aqueous cleavage of the Si-Ge bond of SiH2-Ge on an edge of a ten-atom cage cut from silicon and capped with H, as on a (100) face, with Si elsewhere (a cluster model of SiGe) by HF, 3 additional explicit H₂O, etchant at 1 mol L⁻¹, associative reaction path by r2SCAN-D4/SMD//B3LYP-D4 (remark: this method missed its lab check) → ΔG$_{RC}$ relative to isolated reactants (T = 25 °C) 27.7 kJ mol⁻¹, first transition-state free energy with respect to infinitely separated reactants (silicon–fluorine bond formation and hydrogen transfer, 25 °C) 74.7 kJ mol⁻¹, ΔG for forming the first intermediate, an adduct, from the separate reactants at 25 °C 68.6 kJ mol⁻¹, relative free energy of the bond-cleaved second intermediate bearing a new group on its center (25 °C, sum of isolated reactants set to zero) 77.5 kJ mol⁻¹, G(TS3, 2 H transfers) − ΣG(isolated reactants) at 25 °C 72.3 kJ mol⁻¹, G$_{rel}$ of the product complex (25 °C, reference: infinitely separated reactants) -6.4 kJ mol⁻¹
4H-CSi, aluminum on the silicon site adjacent to a carbon vacancy defect, at the hexagonal C site and the quasi-cubic Si site, total magnetic moment 0 μB (charge +1) and 1 μB (charge 0), metastable state of charge +1 by DFT-HSE06 → ΔQ (+1/0) 1.33 amu^½ Å, maximum atomic displacement between charge states +1 and 0 0.13 Å
short-circuited W(110)/Hf$_{0.5}$Zr$_{0.5}$O$_{2}$(001)/W(110) capacitor with a polar Pca2_1 film, 8 cation planes, ordered alloy, bcc W strained to fit the film, single-domain abrupt model, P vs cubic fluorite, top-interface electrode layer of Mo instead of W, P↑ toward the top by PBEsol on r2SCAN+rVV10 geometries (remark: not checked against measurements) → normal component of the electric field within the film (negative if directed against the polarisation) 0.6 MV/cm
alpha-quartz O$_{2}$Si (P3$_{2}$21, trigonal), hafnium on the silicon site adjacent to magnesium on the silicon site, charge -1, spin 1/2, about C1 symmetry, nucleus: O with 1 Hf at 2.01 Å and 1 Mg at 2.03 Å, with the most spin by r2SCAN on HSE06 geometries (remark: HSE06, which gave the structure, may spread the hole too far) → ¹⁷O quadrupolar coupling constant C$_{Q}$ -13.3 MHz, net spin within the atom's Voronoi cell 0.739 electrons
amorphous In-Ga-Zn oxide (In:Ga:Zn = 4:2:3), Ga atom (neighbours O at 1.82, 1.86 and 1.93 Å; H at 1.56 Å; nearest metal Zn at 2.84 Å; 1.56 Å from the defect) at an O vacancy holding one H (charge -1; as H on metal; the missing O was bonded to 1 In, 1 Ga and 1 Zn; nearest metals Ga at 1.8 Å, Zn at 2.5 Å, In at 2.6 Å, Zn at 3.0 Å and In at 3.5 Å) by DFT-r2SCAN (remark: not checked against measurements; a learned potential made the glass; it may ionize in a larger cell; metals trap two of the electrons, and in HSE06 such forms are almost never as stable as charge +1; without the cell's charged background, about 0.2 eV higher per unit of positive charge; with the core hole its sign may differ) → initial-state chemical shift of the Ga 1s binding energy from its mean in the defect-free film 0.45 eV, defect-induced initial-state shift in the Ga 1s binding energy of the same atom 0.46 eV
Si (Fd$\bar{3}$m, cubic), Lomer edge dislocation with an Ar interstitial, Burgers vector 1/2⟨110⟩, line along ⟨110⟩, glide plane (001), core structure: 5/7 ring, one defect per 15.4 Å of line by DFT-r2SCAN (remark: the crystal between the cell's cores is strongly sheared) → d$_{NN}$(Ar) at the dislocation core, q = 0 2.84 Å, Löwdin charge on Ar at the dislocation core in charge state 0 0.20 e, distance r from the core center, most stable site, charge state 0 0.4 Å, excess Voronoi cell volume in the defect-free core at its preferred segregation site (charge state 0) 8.1 %
gaseous SnCl4(NHMe2), name: tetrachloro(dimethylamine)tin by binary-encounter-Bethe (BEB) theory on G0W0 levels//ωB97X-D3(BJ) (remark: not checked against measurements) → total electron impact ionisation cross-section at 12 eV 0.367 Å², total electron impact ionisation cross-section at 15 eV 3.54 Å², total electron impact ionisation cross-section at 20 eV 9.65 Å², total electron impact ionisation cross-section at 30 eV 18.1 Å², total electron impact ionisation cross-section at 50 eV 24.6 Å², total electron impact ionisation cross-section at 70 eV 25.7 Å²
amorphous indium gallium zinc oxide with an atomic ratio of In:Ga:Zn = 1:4:1, Ga atom (bonded to 4 O; 3.40 Å from the defect) at interstitial H (charge -1; as H on metal; nearest metals Ga at 1.6 Å, Zn at 2.7 Å, Ga at 3.1 Å, Ga at 3.2 Å and Zn at 3.3 Å) by DFT-r2SCAN (remark: such values missed their lab check; a learned potential made the glass; usually not the lowest form at this charge) → nuclear quadrupole coupling constant C_Q of ⁷¹Ga -13.9 MHz, asymmetry parameter η of the electric field gradient tensor 0.55